Calculated properties

Calculations on SnCSi6 (space group P-42m) (-1.5% biaxial strain in the (001) plane) with PBE yield a perpendicular strain ε_⊥ along the (001) normal of 1.290 %.
With SevenNet-0 (machine-learned potential), we obtain for L11 CuNi a relative total energy (P4/nmm phase taken as zero) of 8.60 meV/atom.
Calculations on Al3P2As (space group P3m1, #156) (+1.5% equibiaxial strain in (10-10)) with PBEsol yield a c of 9.741 Å, a density of 2.782 g/cc, a mean nearest-neighbour (NN) spacing of 2.398 Å, a shortest P–X distance (X in the first shell) of 2.391 Å, a maximum first-shell bond length around phosphorus of 2.405 Å and a perpendicular strain ε_⊥ along the (10-10) normal of -1.021 %.
In experiments on SiO2 (amorphous, fused silica), the band gap is 8.9 eV. Calculations on SiO2 (silica) (space group Pna2_1, #33) with GW (G0W0@PBE) yield a calculated band gap of 8.81 eV.
With PET-OMAD-S+D3(BJ) (machine-learned potential), we obtain for ordered Mg0.75Zn0.25O (space group P4/mmm, #123) a relative total energy (Pmmm phase taken as zero) of 0.49 meV/atom.
Calculations on Zr2HfSiO8 (space group P-4m2, #115) with PBE yield a mean atomic volume of 10.9 A^3/atom.
Calculations on GaFe3O6 (space group R3) with revPBE yield a largest local magnetic moment (spin contribution) of 3.678 Bohr magnetons.
With PBE, we obtain for TaHfSi2 (space group Cmmm, #65) a mean atomic volume of 16.7 A^3/atom.
With PBEsol, we obtain for NiZr3Si4 (space group Pm, #6) (at 7.5 gigapascals) a mean atomic volume of 15.4 A^3/atom.
With PET-OMat-S+D3(BJ) (machine-learned potential), we obtain for Cd2MgTe3 (space group P3m1, #156) (+2% equibiaxial strain in (0001)) a mean atomic volume of 34.9 A^3/atom.
With PBE, we obtain for MgZn3O4 (space group I-42m) (-0.75% biaxial strain in the (001) plane) a lattice parameter a of 4.586 Å, a c of 9.339 Å, a density of 4.809 g/cc, a mean nearest-neighbour (NN) spacing of 1.989 Å, a shortest Zn–X distance (X in the first shell) of 2.003 Å and a maximum first-shell bond length around zinc of 2.004 Å.
With LDA, we obtain for Si4Ge3C (space group P-43m) an isotropic shear modulus μ (Hill approximation) of 67.08 GPa, a VRH Young's modulus of 165.7 GPa, a single-crystal elastic constant C11 of 170.3 GPa, a single-crystal elastic constant C12 of 71.25 GPa and a single-crystal elastic constant C44 of 82.16 GPa.